{"compound": "ordered Zr0.5Ti0.5B2", "space_group": "P6/mmm, No. 191", "method": "HSE12s", "calculated energy band gap [eV]": 0.0}